A neutral single vacancy in t-Se (27 atoms per supercell) was studied in PBE+D3(BJ), where its average outward displacement of the defect's nearest neighbors equals -0.216 Å and its maximum atomic displacement in the host lattice equals 0.257 Å.
Within PBE+D3, the (010) surface of monoclinic NaOH (P21/m) (8.4 Å film) is found to have a CBM depth below vacuum of 1.1 eV.
The (10-10) face of MnNiTe2 (P-3m1) (6.9-Å-thick slab) was studied in PBEsol, where its magnetic moment per atom equals 0.9 μB per atom.
Within PW91, CrTaO4 (Cmmm) is found to have a maximum site-projected spin moment of 2.788 μB.